compound & symmetry & system & theory & remark & result \\
\hline
Ni$_{3}$PtCo$_{4}$ & C2/m, no. 12 & -2.25% isotropic strain within the (100) plane & EAM (force field) & - & V/N 11.0 Å³/atom \\
AlGaCaSe$_{2}$TeS & P1, no. 1 & - & PET-OMAD-S+D3(BJ) (machine-learned potential) & - & V/N 24.4 Å³/atom \\
scheelite-type BaMoO4 & I41/a & +3% uniaxial strain along [100], other dimensions held & HSE06+BSE & - & E$_{B}$ of the lowest-lying direct exciton 2.083 eV; lowest dipole-allowed exciton energy 3.916 eV; index of refraction at 589 nm (excitons included) 1.925 \\
Nb$_{2}$VTiS$_{8}$ & P$\bar{3}$m1, no. 164 & - & HSE06+D3(BJ) & - & net spin moment 0.09 μ_B/atom \\
Ti$_{2}$ZrHfSe$_{8}$ & - & 2D slab & N12-SX & - & calculated direct band gap 0.611 eV \\
Rb$_{2}$HCl & P4/mmm, no. 123 & - & PET-OMAD-S (machine-learned potential) & without LO-TO splitting & highest optical phonon frequency at Γ 396 cm^-1 \\
InNaTe & Cmcm, no. 63 & - & PET-OMat-S (machine-learned potential) & - & incompressibility 22 GPa \\
C$_{5}$H$_{10}$N$_{2}$O$_{6}$ & P2$_{1}$, no. 4 & pressurized to 6 GPa & r²SCAN+D3(BJ) & - & lowest Γ-point phonon frequency excluding acoustic modes (imaginary reported as negative) 75.41 cm^-1 \\
Mn$_{2}$LaSiN & Cmcm, no. 63 & - & PBEsol+DMFT & - & largest lasting magnetic moment of any d shell in the paramagnetic regime 3.545 Bohr magnetons; max. d-shell μ$_{inst}$ 3.756 Bohr magnetons \\
Cu$_{4}$Pt$_{5}$Mo & P4/mmm, no. 123 & - & DFT (r2SCAN) & - & ΔH$_{f}$ -0.21 eV per atom \\
SnGe$_{4}$C & Cm, no. 8 & -1.5% strain along [001], no Poisson relaxation & hybrid DFT (HSE06) & - & N(E) within ~0.2 eV of E$_{F}$ 0.060 states/eV per atom \\
C6H2B2Cl2Se4 & P-1 & -3% biaxial strain in the (001) plane & PET-OMAD-S+D3(BJ) (machine-learned potential) & - & V/N 17.0 Å³/atom \\